Simulation summary

gas-phase reaction SiMe3(OEt) + HF → SiMe3F + EtOH; transition-state theory on PBE0-D3(BJ) (remark: not checked against measurements; the barrier from the reactants' complex may be much higher); log10 of the rate per molecule in s⁻¹ under 100 Pa of the co-reactant (200 °C): -5.3; log10 of the rate per molecule in s⁻¹ under 100 Pa of the co-reactant (300 °C): -4.0; log10 of the rate per molecule in s⁻¹ under 100 Pa of the co-reactant (400 °C): -3.1
the gas-phase reaction SiMe4 + H2S → SiMe3(SH) + CH4; transition-state theory on CCSD(T)//PBE0-D3(BJ) (remark: not checked against measurements; the barrier from the reactants' complex may be much higher); log10 of the rate per molecule in s⁻¹ under 100 Pa of the co-reactant (200 °C): -21.9; log10 of the rate per molecule in s⁻¹ under 100 Pa of the co-reactant (300 °C): -17.5; log10 of the rate per molecule in s⁻¹ under 100 Pa of the co-reactant (400 °C): -14.4